Task: estimate the HSE06+BSE result for V$_{2}$SeS$_{3}$H$_{2}$ (#6).
Answer: median ħω of optical transitions 3.636 eV

Task: estimate the mBJ result for TiCdCs$_{2}$O$_{4}$ (#82).
Answer: median ħω of optical transitions 9.180 eV

Task: estimate the mBJ result for RhPSe (#198).
Answer: median ħω of optical transitions 3.559 eV

Q: What does HSE06 give for Cd$_{2}$Ag$_{4}$SiGeS$_{8}$ (#6)?
A: The median ħω of optical transitions is 6.927 eV.

Task: estimate the r2SCAN result for scheelite yttrium niobate.
Answer: median ħω of optical transitions 8.588 eV

Q: What does r²SCANh give for Ga$_{3}$In$_{2}$AlPAs$_{5}$ (#146)?
A: The median ħω of optical transitions is 4.643 eV.

Task: estimate the EV93 result for BiSnSe$_{3}$ (#148).
Answer: median ħω of optical transitions 3.431 eV

Task: estimate the EV93 result for Pb$_{4}$Rh$_{4}$Ti$_{3}$HfLi$_{4}$ (#215).
Answer: median ħω of optical transitions 2.495 eV

Q: What does HSE06 give for SnCaP$_{2}$O$_{8}$ (#12)?
A: The median ħω of optical transitions is 13.71 eV.

Q: What does LDA give for YGe$_{2}$TaO$_{8}$ (#119)?
A: The median ħω of optical transitions is 8.425 eV.

Task: estimate the PBE0 result for MgAg2SnSe4 (C2).
Answer: median ħω of optical transitions 6.312 eV

Task: estimate the sX-LDA result for Mg$_{2}$SbAs$_{3}$ (#36).
Answer: median ħω of optical transitions 3.405 eV

Task: estimate the GAM result for TiAg$_{4}$Te$_{4}$ (#121).
Answer: median ħω of optical transitions 2.918 eV

Q: What does GW (G₀W₀@r²SCAN) give for AuCuRb$_{10}$O$_{4}$Te$_{2}$ (#139)?
A: The median ħω of optical transitions is 7.017 eV.

Task: estimate the Hartree-Fock result for La4SOSe4 (#38).
Answer: median ħω of optical transitions 11.86 eV

Task: estimate the HSE06 result for Cr$_{2}$InScO$_{8}$ (#164).
Answer: median ħω of optical transitions 6.821 eV

Task: estimate the HSE06 result for ZnMg$_{4}$SSe$_{4}$ (#1).
Answer: median ħω of optical transitions 7.322 eV

Task: estimate the HSE06 result for Cd$_{7}$ZnSeTe$_{7}$ (#25).
Answer: median ħω of optical transitions 5.117 eV

Task: estimate the r2SCAN result for Ag$_{4}$ZnMgSi$_{2}$S$_{8}$ (#38).
Answer: median ħω of optical transitions 6.498 eV and E$_{mix}$ (ref. MgAg$_{2}$SiS$_{4}$ and ZnAg$_{2}$SiS$_{4}$, both I-42m) 2.850 meV per atom

Q: What does HSE06+BSE give for rock salt magnesium oxide?
A: The median ħω of optical transitions is 10.40 eV.

Task: estimate the PBEsol result for AlGa$_{2}$YN$_{4}$ (#25).
Answer: median ħω of optical transitions 6.166 eV

Task: estimate the PBEsol result for Sc2CrO6 (I-42m).
Answer: median ħω of optical transitions 5.533 eV

Task: estimate the PBEsol result for a neutral vacant O site (next to 1 In and 2 Ta) in InTaO$_{4}$ (indium tantalate) (#109) (24-atom cell).
Answer: median ħω of optical transitions 5.921 eV

Task: estimate the DD-RSH-CAM result for Li2GeS3 (Imm2).
Answer: median ħω of optical transitions 8.156 eV

Task: estimate the r2SCAN result for AlIn$_{2}$AsSb$_{2}$ (#1).
Answer: median ħω of optical transitions 3.491 eV

Task: estimate the HLE16 result for AlGaCu$_{2}$S$_{4}$ (#42).
Answer: median ħω of optical transitions 7.080 eV

Task: estimate the TASK result for ZnP$_{2}$ (zinc diphosphide) (#33).
Answer: median ħω of optical transitions 5.537 eV

Q: What does r2SCAN give for InScLuF$_{7}$ (#71)?
A: The median ħω of optical transitions is 9.258 eV and the E$_{mix}$ (ref. Sc$_{2}$InF$_{7}$ and Lu$_{2}$InF$_{7}$, both Cmmm) is 1.141 meV per atom.

Q: What does PBEsol give for Ca$_{6}$SbP$_{5}$ (#157)?
A: The median ħω of optical transitions is 3.411 eV and the E$_{mix}$ (ref. CaP and CaSb, both P-62m) is 40.03 meV per atom.

Q: What does EV93 give for AlAg$_{2}$BS$_{4}$ (#5)?
A: The median ħω of optical transitions is 6.330 eV.

Q: What does HSE06 give for SrTi3O7 (P21/m)?
A: The median ħω of optical transitions is 8.316 eV.

Task: estimate the HSE06 result for Ag$_{6}$AsPO$_{8}$ (#146) (remark: doubtful).
Answer: median ħω of optical transitions 9.817 eV and E$_{mix}$ (ref. Ag$_{3}$PO$_{4}$ and Ag$_{3}$AsO$_{4}$, both R3c) 2.502 meV per atom